## tetragonal ZrAmBa2O6 (P4/mmm)
DFT (r2SCAN) results
volume per atom: 16 Å³/atom